First-principles data

hydroxylated monoclinic HfO2(-111), with 2.3 terminal OH and 2.3 bridging OH per nm², O atom (in C10H14IrO4; bonded to C and Ir; one of 3 alike) of the adsorbed product of the step O-H* + Ir(acac)3 → O-Ir(acac)2* + Hacac, coverage 0.76 per nm² | HSE06 ΔSCF on r2SCAN+rVV10 geometries (remark: its lab check passed, but had no case like this; the product may have lower forms) | O 1s BE (vs. E_vac of the adsorbate-free surface, one-point calibration to experiment): 537.25 eV | O 1s chemical shift referenced to the substrate's own O 1s line: 2.06 eV